Computed values

Ge3N4 (P63/m, No. 176), β-Si3N4 prototype, sheared along [-12-10] on (0001), all other stresses zero; PBEsol (remark: not checked against measurements); critical engineering shear strain at the stress peak 22.8 %
OsAl (Pm-3m, No. 221), freestanding 0.57-nm-diameter nanowire oriented along the [110] direction, 8-atom Al4Os4 repeat unit, axial transport at 300 K; RPBE on rescaled r2SCAN geometries (remark: not checked against measurements; partly reconstructed from the ideal cut; gapped, so only thermal carriers conduct and the value is very unsure); ballistic conductance G_b 0.659 G₀; ballistic conductance per unit cross-sectional area 0.196 ×10¹⁵ S/m²; bulk-normalized ballistic conductance per area 0.147; conductivity relative to bulk at the same constant relaxation time 0.0597
gaseous FeCp(SiH3)(CO), name: carbonyl(cyclopentadienyl)(silyl)iron; G0W0@ωB97X-D3(BJ)//ωB97X-D3(BJ) (remark: not checked against measurements); binding energy of occupied level 7 counted down from the HOMO, degenerate levels counted once 9.5 eV; binding energy of occupied level 8 counted down from the HOMO, degenerate levels counted once 9.5 eV; binding energy of occupied level 9 counted down from the HOMO, degenerate levels counted once 9.7 eV; binding energy of occupied level 10 counted down from the HOMO, degenerate levels counted once 9.9 eV; binding energy of occupied level 11 counted down from the HOMO, degenerate levels counted once 10.7 eV; binding energy of occupied level 12 counted down from the HOMO, degenerate levels counted once 11.1 eV
a Si vacancy near the interface of SiO2 on Si(001) (model 2), 2.7 Å into the Si from interface 1; HSE06 (remark: one site in one model; one charge is only metastable; includes a wider rearrangement of the stack; its rebonding leaves an atom further out short of a bond; this method missed its lab check); (+2/+1) charge transition level above the Si VBM -0.17 eV